- bare β-Si₃N₄ (101̄0) surface, surface N atom (bonded to 3 Si; 0.4 Å below the surface's top heavy atom; one of 12 alike): r²SCAN+rVV10 shortest N–Si bond 1.63 Å, longest N–Si bond length 1.77 Å